When a Si dangling bond (backed by two O and one Si) with added Cl near the interface of SiO2 on Si(110) (1.4 Å into the a-SiO2 from interface 1) is calculated with HSE06 (remark: one site in one model; shallow levels aren't counted; a lower structure may be missing), the charge state of lowest formation energy over the whole Si band gap is 0.00 e.